Simulation summary

| Crystal | Space group | Case | Theory | Substitution energy [eV] |
|---|---|---|---|---|
| AgIn$_{5}$Te$_{8}$ | P-42m | chlorine replacing tellurium (next to 3 In), site fraction 1/16 | HSE06 | 0.3 |